Compound; Space group; Method; Remark; Total magnetic moment per atom [Bohr magnetons per atom]
NbPbF6; R-3m; DFT (r2SCAN); the magnetic order is undecided; 0.1